DFT results

isolated TiO2(112) slab of 6 cation layers cleaved from bulk anatase (I41/amd), with 1 H2O taken up on each face per 29 Å² cell by r2SCAN+rVV10 (remark: not checked against measurements) => d_1,2 (cation layers numbered from the surface, mean of both surfaces) 2.292 Å, d_2,3 (cation layers numbered from the surface, mean of both surfaces) 2.325 Å, d_3,4 (cation layers numbered from the surface, mean of both surfaces) 2.317 Å